Simulation summary

1. Mn₂SbCl (P4mm, No. 99): rev-vdW-DF2 maximum spin magnetic moment on a single atom 3.432 μB
2. TaWSe₄ (P6̄m2, No. 187), +0.5% isotropic strain within the (0001) plane: r²SCAN DOS within ~0.2 eV of E_F 0.395 states/eV per atom
3. MnHgS₂ (P4̄m2, No. 115): PBE (remark: not the ground state; doubtful) DOS within ~0.2 eV of E_F 0.037 states/eV per atom, spin polarization around the Fermi energy 33.45 %
4. B₃AlN₂P₂ (P3m1, No. 156): PBEsol ΔH_f -0.51 eV/atom
5. Ga₂SiTe (P3m1, No. 156), +2% isotropic strain within the (0001) plane: PBE+D3(BJ) calculated band gap 0.00 eV
6. ZnAl₂SnO₆ (P3̄m1, No. 164), +1% isotropic strain within the (0001) plane: B3LYP calculated lowest direct band-gap energy E_dir 0.341 eV
7. InGaAsSb (Pm, No. 6): PBE+D4 ΔH_f -0.13 eV/atom
8. α-lithium aluminium oxide, at 6 gigapascals: GW (G0W0 from PBE) calculated lowest direct band-gap energy E_dir 9.524 eV
9. NaMgSb (P4/nmm), -1.2% biaxial strain in the (001) plane: PBE+D4 (remark: doubtful: the cell isn't fully relaxed) total energy per atom referenced to zero strain 1.608 meV/atom, mean biaxial stress (tension positive) -0.797 GPa
10. TaGe (F-43m): MS2 DOS within ~0.2 eV of E_F 0.798 states/eV per atom, average Fermi velocity 3.905 10⁵ m/s
11. Ga₄P₃As (R3m, No. 160): GFN1-xTB (tight binding) volume 22.8 Å³/atom
12. cubic bismuth iron oxide: PBEsol DOS within ~0.2 eV of E_F 0.522 states/eV per atom, spin polarization around the Fermi energy -62.49 %, maximum spin magnetic moment on a single atom 2.238 μB, energy relative to the C2/m phase 67.72 meV/atom; vs measured: BiFeO3 (perovskite, R3c): ordered moment 3.7 μB (for Fe, neutron diffraction)
13. Mn₃Fe₂Ni₅ (P4/mmm, No. 123): PBE unit-cell parameter a 2.976 angstrom, cell parameter along the c axis 13.62 angstrom, density 7.842 g/cm3, average nearest-neighbour interatomic distance 2.499 angstrom, shortest bond length from Ni to its first coordination sphere 2.453 angstrom, longest center-to-vertex distance in the Ni coordination polyhedron 2.976 angstrom
14. Mo2IrCo (P3m1), +1% biaxial strain in the (0001) plane, other dimensions held: PBEsol total magnetic moment per atom 0.16 Bohr magnetons per atom
15. InGaSe₂ (P6̄m2, No. 187), -0.8% isotropic strain within the (0001) plane: PBE+D3(BJ) m_h* (harmonic average over directions) 0.200 m_0, total energy per atom referenced to zero strain 1.057 meV/atom, mean biaxial stress (tension positive) -0.739 GPa
16. LaPdRuSn₂ (I4̄m2, No. 119), uniaxial [001] strain of +1.6%, laterally clamped: PBEsol DOS within ~0.2 eV of E_F 0.616 states/eV per atom, total energy per atom referenced to zero strain 2.477 meV/atom, tension-positive uniaxial stress 2.341 GPa